DFT results

Mg2In5Bi(100) (Pbam, #55), 16.9-Å-thick slab by PBEsol (remark: doubtful: the cells may differ in a second way, such as a distortion that only some of them made, so their differences needn't come from the stated change) => surface energy per unit area 0.49 J m-2
SrCoGe2O6 (C2/c), (001) surface, 5.3 Å film by HSE06 => surface energy per unit area 0.99 J m-2
Sr2AgGa4Ge3 (C222, #21), point defect In_{Ga} (site 2 of 3), 1/12 substitution by LDA => density of electronic states g(E) within roughly 0.4 eV on either side of the Fermi level 0.321 states/eV per atom
MnPt2Zn8(010) (Immm, #71), 10.5-Å-thick slab by PBEsol (remark: not the ground state) => calculated band gap 0.00 eV